Computed values

orthorhombic CaNiSi<sub>2</sub> in Cmmm by TM → volume 16.4 Å³/atom
trigonal NbTa<sub>2</sub>SiC<sub>4</sub> in P3m1 by DFT-HSE06 → elastic constant C33 357.7 GPa, elastic constant C44 67.24 GPa, Poisson's ratio (Hill average) 0.319, longitudinal speed of sound in a polycrystal 6.349 km/s, transverse speed of sound in a polycrystal 3.276 km/s, elastic Debye temperature 464.1 K